Within PET-OMat-S (machine-learned potential), PrRhSi (space group P4/nmm) is found to have a bulk modulus B0 of 55 GPa.
triclinic C30H32N2O2 (space group P-1) was studied in r2SCAN+D3(BJ), where its computed band-gap energy equals 0.80 eV.
Within PBEsol, cubic Hf2Cu6C (space group Fm-3m) is found to have a density of states N(E) averaged over approximately EF ± 0.2 eV of 0.821 states/eV per atom.
Within r²SCAN, Ba2GeF8 (space group C2/m) is found to have a conduction-band effective mass of 0.66 mₑ.
tetragonal Ir5CoAl4 (space group P4/mmm) ((001) biaxial strain, ε = +1%) was studied in PBEsol, where its ε⊥ (normal to the (001) plane) equals -1.095 %.
monoclinic Sr2ZrBiO6 (space group P21/c) was studied in PBEsol, where its density of states N(E) averaged over approximately EF ± 0.4 eV equals 0.208 states/eV per atom.
orthorhombic Zr3Nb3N4O6 (space group Amm2) was studied in r²SCAN (remark: doubtful: the average over energy may be far from the value at the Fermi level itself, and can even change the other way), where its density of states N(E) averaged over approximately EF ± 0.4 eV equals 0.350 states/eV per atom.
Y2Sb (space group P4/nmm) was studied in PET-MAD-S 1.6 (machine-learned potential), where its E_form equals -0.97 eV per atom.
monoclinic Mg3La2LuN3O3 (space group C2/m) was studied in r²SCAN, where its E_form equals -2.12 eV per atom.
Within LDA, tetragonal V2Se (space group P4/nmm) (+2.4% strain along [001], no Poisson relaxation) is found to have a density of states N(E) averaged over approximately EF ± 0.2 eV of 0.866 states/eV per atom.
Within r2SCAN+SOC, hexagonal BaAg2Sn3 (space group P6/mmm) is found to have an E_form of -0.28 eV per atom.
C6H6N2O2Te (space group P-1) was studied in r2SCAN+D3(BJ), where its lattice parameter a equals 4.892 Å, its b-axis length equals 6.164 Å, its unit-cell parameter c equals 13.08 Å, its crystal density equals 2.277 g/cm³, its ⟨dNN⟩ equals 1.184 Å and its d_min(C–first shell) equals 1.080 Å.
triclinic C10H8Cl2CuI2N2 (space group P-1) (uniaxial strain ∥ [100]: +1.5%) was studied in LDA, where its magnetic moment equals 0.04 μB/atom.
orthorhombic Mg2CdSnSe4 (space group Fmmm) was studied in HSE06 (remark: doubtful: it includes the strain energy of another functional's geometry), where its E_form equals -0.90 eV per atom.
tetragonal ZrSnSi2O8 (space group I-4) ((001) biaxial strain, ε = +1.5%) was studied in SevenNet-0 (machine-learned potential), where its E_strained − E_unstrained equals 5.513 meV atom⁻¹ and its mean biaxial stress (tension positive) equals 5.732 GPa.
In experiments on ZrSe2 (P-3m1), the band gap is 1.2 eV. Within GAM, hexagonal ZrSe2 (space group P63mc) is found to have a computed band-gap energy of 0.51 eV.
Within HSE06+D3(BJ), monoclinic C2N2O6S2 (space group C2/c) (4.5 GPa) (remark: doubtful) is found to have a directionally averaged hole effective mass (harmonic mean) of 5.544 mₑ.
Within r²SCAN, BaNiGe2 (space group Cmcm) (remark: without LO-TO splitting) is found to have an ω_max(Γ) of 223 1/cm.
orthorhombic YAu2Zn5 (space group Immm) ((001) biaxial strain, ε = +0.75%) was studied in r²SCAN, where its lattice parameter a equals 3.751 Å, its b-axis length equals 7.529 Å, its unit-cell parameter c equals 10.06 Å, its crystal density equals 9.464 g/cm³, its ⟨dNN⟩ equals 2.639 Å and its d_min(Au–first shell) equals 2.573 Å.
tetragonal Ti4CrN4 (space group I4/m) was studied in HISS, where its computed band-gap energy equals 0.00 eV.
CrMn2Pt (space group Fm-3m) was studied in PBEsol (remark: doubtful), where its bulk modulus B0 equals 141 GPa.
orthorhombic Hf2TaPtSi4 (space group Pmm2) was studied in MACE-MPA-0 (machine-learned potential) (remark: doubtful: it relaxed to a cell whose proportions differ from the given one's by over 8%), where its min. optical phonon freq. at Γ (imag. as negative) equals -35.89 1/cm.
RuCo3Pt2Ni2 (space group P-4m2) (at 4 GPa) was studied in PBEsol, where its V/N equals 11.8 Å^3/atom.
Ge3SbO4F3 (space group R3) was studied in r2SCAN+rVV10, where its conduction-band effective mass equals 2.72 mₑ.
monoclinic Pb4Bi4Se5Te5 (space group Pm) ((001) biaxial strain, ε = +2.4%) was studied in HSE06@PBE, where its computed band-gap energy equals 0.87 eV.
Within PBEsol, orthorhombic Cs3LiPd2H4 (space group Amm2) is found to have a V/N of 23.1 Å^3/atom.
Within LDA, tetragonal NaPb2F5 (space group I4/mmm) is found to have a conduction-band effective mass of 0.65 mₑ.
Within LC-ωPBE, monoclinic Li2CuPS4 (space group Pc) is found to have a computed minimum direct band gap of 8.418 eV.
C5H8NO3PS (space group P21/c) (at 3 GPa) was studied in TASK (remark: doubtful), where its conduction-band effective mass equals 7.13 mₑ.
trigonal LuCuZnAs2 (space group P3m1) was studied in PBEsol+D3, where its computed band-gap energy equals 0.00 eV.
Within HSE06, monoclinic Sn7STe6 (space group C2/m) (using the Pb7STe6 cell parameters) is found to have a computed minimum direct band gap of 0.463 eV.
Within PBEsol, tetragonal BaLa5S8 (space group I-4) is found to have a density of states N(E) averaged over approximately EF ± 0.4 eV of 0.575 states/eV per atom, a Voigt–Reuss–Hill shear modulus of 38.71 GPa, an isotropic Young's modulus in the Voigt–Reuss–Hill (VRH) scheme of 99.49 GPa, a C11 of 136.5 GPa, a C12 of 47.89 GPa and a C13 of 45.50 GPa.